Simulation summary

bixbyite In2O3 [Ia-3], Ru on In's site, charge +1, spin 1, on the In site with 6 O at a mean 2.18 Å, about Ci symmetry, nucleus: In with 6 O at 2.12 to 2.22 Å, 3.83 Å from the atom with the most spin, mean of 2 alike / HSE06 / C_Q(¹¹⁵In) -121 MHz / quadrupolar asymmetry parameter η_Q 0.63 / ∫(ρ↑ − ρ↓) dV over the atom's Voronoi cell 0.001 electrons